Simulation summary

NY5 [#166], -2.25% axial strain in the [1-100] direction by PET-OMAD-S (machine-learned potential) → E_strained − E_unstrained 3.777 meV/atom, uniaxial stress (+ tensile, − compressive) -2.083 GPa
AlCu5Ni6 [#71], uniaxial ε_[010] = +2%, ε_⊥ = 0 by EAM (force field) → E_strained − E_unstrained 2.030 meV/atom, uniaxial stress (+ tensile, − compressive) 2.623 GPa
P4S9 [P21/c], +2% uniaxial strain along [100], other dimensions held by PET-OMAD-S+D3(BJ) (machine-learned potential) → E_strained − E_unstrained 0.770 meV/atom, uniaxial stress (+ tensile, − compressive) 0.529 GPa
Ni3Si (trinickel silicide) [#221], (110) biaxial strain, ε = -1% by MACE-MPA-0 (machine-learned potential) → E_strained − E_unstrained 2.730 meV/atom, average in-plane normal stress (+ tensile, − compressive) -4.112 GPa
Al4AsBi5Ga2 [#156], (11-20) biaxial strain, ε = +1% by DFT (PBEsol) → E_strained − E_unstrained 1.400 meV/atom, average in-plane normal stress (+ tensile, − compressive) 0.843 GPa
Cu2PtSc2 [#139], -0.8% axial strain in the [110] direction by PET-OMat-S (machine-learned potential) → E_strained − E_unstrained 0.550 meV/atom, uniaxial stress (+ tensile, − compressive) -1.326 GPa
Se3Sn4Te [#65], (010) biaxial strain, ε = -2.4% by DFT (r2SCAN) → E_strained − E_unstrained 15.63 meV/atom, average in-plane normal stress (+ tensile, − compressive) -3.891 GPa
ZrSe3 (zirconium triselenide) [#63], (010) biaxial strain, ε = -2% by r2SCAN+D3(BJ) → E_strained − E_unstrained 8.453 meV/atom, average in-plane normal stress (+ tensile, − compressive) -2.811 GPa
Br4Fr3K [#65], -1.5% axial strain in the [010] direction by DFT (PBEsol) → E_strained − E_unstrained 1.128 meV/atom, uniaxial stress (+ tensile, − compressive) -0.501 GPa
Co3NiSi8 [#65], -2.4% biaxial strain in (001), no Poisson relaxation by GFN1-xTB (tight binding) → E_strained − E_unstrained 17.33 meV/atom, average in-plane normal stress (+ tensile, − compressive) -9.184 GPa
CaO8Pd4 [#166], +3% biaxial strain in (0001), no Poisson relaxation by BEEF-vdW → E_strained − E_unstrained 18.83 meV/atom, average in-plane normal stress (+ tensile, − compressive) 6.661 GPa
wolframite-type indium tantalate, under +2.25% shear between [100] and [010] by DFT (PBEsol) → E_strained − E_unstrained 1.412 meV/atom, shearing stress (τ) 1.660 GPa
Hg3MgS2Se2 [#160], (0001) biaxial strain, ε = -2% by DFT (LDA) → E_strained − E_unstrained 6.275 meV/atom, average in-plane normal stress (+ tensile, − compressive) -1.914 GPa
InPt2U [#139], (001) biaxial strain, ε = +3% by MACE-MPA-0 (machine-learned potential) → E_strained − E_unstrained 17.86 meV/atom, average in-plane normal stress (+ tensile, − compressive) 4.509 GPa
C6H8O4 [#1], (010) biaxial strain, ε = +2.4% by rVV10 → E_strained − E_unstrained 0.844 meV/atom, average in-plane normal stress (+ tensile, − compressive) 0.660 GPa
In2Al4As5Bi [P3m1], -2.25% biaxial strain in the (0001) plane, other dimensions held by OFR2 → E_strained − E_unstrained 13.74 meV/atom, average in-plane normal stress (+ tensile, − compressive) -3.780 GPa